Compound, Functional, Shortest interatomic distance to Co at the top of the lowest hopping barrier [Å], "Perpendicular height at the transition state for the most favourable hop, referenced to the clean surface's highest atom [Å]", QTAIM (Bader) charge at the saddle point of the lowest-barrier hop [e], Adatom spin moment magnitude (Hirshfeld) at the lowest-barrier hopping saddle point [μ_B]
individual Re atom on the (0001) surface of Co, RPBE, 2.23, 1.70, -0.07, 0.46